Computed values

r2SCAN meta-GGA gives a regular Si–Si bond with a single additional H atom, near the SiO<sub>2</sub>/Si-strained Si<sub>0.75</sub>Ge<sub>0.25</sub>(001) interface (1.5 Å deep in Si<sub>0.75</sub>Ge<sub>0.25</sub>, measured from interface 1) (remark: one site in one model; the passivant doesn't stay bonded at the defect; the defect moves or rebonds away from this site; the same calculation in HSE06 missed its lab check) a 0/-1 trap level above the Si<sub>0.75</sub>Ge<sub>0.25</sub> valence band edge of 0.50 eV.